| formula | symmetry | theory | mean distance from Ca to its 6 nearest neighbours [Å] |
|---|---|---|---|
| SrCa5Se6 | C2/m | r2SCAN | 2.985 |